Computed values

When As2SSe2 in R-3m is calculated with rev-vdW-DF2 (remark: without LO-TO splitting), the top zone-centre optical mode is 257 cm⁻¹.

When Ta5Fe in P4/mmm (+2.4% (100) biaxial strain) is calculated with DFT-r2SCAN (remark: without LO-TO splitting), the top zone-centre optical mode is 220 cm⁻¹.

When BeCdPb2Bi4 in I-4 is calculated with PET-OMat-S (machine-learned potential) (remark: without LO-TO splitting), the top zone-centre optical mode is 407 cm⁻¹.

We ran PET-OMat-S (machine-learned potential) on Cs2MoF5 in P4/mmm (+1.5% (001) biaxial strain) (remark: not the ground state; without LO-TO splitting) and found that its top zone-centre optical mode is 507 cm⁻¹.

When Ag3VTe4 in P-43m (+2% biaxial strain in the (110) plane) is calculated with AM05 (remark: without LO-TO splitting), the top zone-centre optical mode is 261 cm⁻¹.

We ran MACE-MPA-0 (machine-learned potential) on Li2TlAsSe4 in I-42m (remark: without LO-TO splitting) and found that its top zone-centre optical mode is 275 cm⁻¹.

When Ca2Co3Au in R-3m (+1% (10-10) biaxial strain) is calculated with DFT-r2SCAN (remark: without LO-TO splitting), the top zone-centre optical mode is 235 cm⁻¹.

We ran PET-MAD-S 1.6 (machine-learned potential) on CaHAs in Pnma (remark: without LO-TO splitting) and found that its top zone-centre optical mode is 2114 cm⁻¹.

When AgZn2Ga in R3m (+2.25% shear strain between [1-100] and [11-20]) is calculated with DFT-r2SCAN (remark: without LO-TO splitting), the top zone-centre optical mode is 205 cm⁻¹.

When Sn3GeS2Se6 in P3m1 is calculated with MACE-MPA-0+D3(BJ) (machine-learned potential) (remark: without LO-TO splitting), the top zone-centre optical mode is 313 cm⁻¹.

We ran DFT-PBEsol on diniobium carbide in P-3m1 (remark: without LO-TO splitting) and found that its top zone-centre optical mode is 633 cm⁻¹.

We ran DFT (LDA) on PbZn3Se3Te in Pmm2 (remark: without LO-TO splitting) and found that its top zone-centre optical mode is 221 cm⁻¹.

We ran DFT-PBEsol on ordered Cd0.4Zn0.6Se0.2Te0.8 in R3m (remark: without LO-TO splitting) and found that its top zone-centre optical mode is 197 cm⁻¹.

We ran DFT-r2SCAN on MgZnPbSnS4 in P2/m (-1.2% uniaxial strain along [010]) (remark: without LO-TO splitting) and found that its top zone-centre optical mode is 269 cm⁻¹.

When aluminum tetraoxycarbide in Cmc2_1 (+2% strain along the [010] axis, no transverse cell relaxation) is calculated with DFT-r2SCAN (remark: without LO-TO splitting), the top zone-centre optical mode is 901 cm⁻¹.

When Pt5Au in P4/mmm (pressure: 15 GPa) is calculated with PET-OMAD-S (machine-learned potential) (remark: without LO-TO splitting), the top zone-centre optical mode is 217 cm⁻¹.